Simulation summary

We ran RPBE//r2SCAN+rVV10 on the etch step (*O)3Si(OH) + HF(g) + H2O(g) → (*O)3SiF + H2O(g) + H2O(g) (HF replacing OH, with H2O as the proton's relay) on a-SiO2 (1.4 free OH nm⁻²) (at the Si that starts bonded to O at 1.62, O at 1.63, O at 1.65 and O at 1.66 Å, whose 1.62 Å bond breaks, 1.45 nm² cell) (remark: r2SCAN+rVV10 missed its lab check on barriers; one patch of a glass that a learned potential made; one site of one small amorphous model; the surface is metastable, as it has a lower form) and found that its activation energy from the adsorbed state is 0.83 eV, its ΔETS vs. isolated reactants is 0.22 eV, its reverse barrier from the adsorbed products is 0.72 eV and its ΔE_overall (maximum of later-state minus earlier-state energy, incl. desorption) is 0.83 eV.